DFT results

Q: What does DFT (PBEsol) give for TaNbRu6 (P4/mmm) (remark: without LO-TO splitting)?
A: The ω_max(Γ) is 209 1/cm.

Task: estimate the DFT (PBEsol) result for PbAl2ZrO6 (P-3m1) (remark: without LO-TO splitting).
Answer: ω_max(Γ) 915 1/cm